tetragonal ZnSnAs2(100) covered by tetragonal CdGeAs2(100), coincidence cell 3 by HSE06 hybrid DFT (remark: not checked against measurements) => valence offset (film less substrate) -0.08 eV, conduction offset (film less substrate) -0.29 eV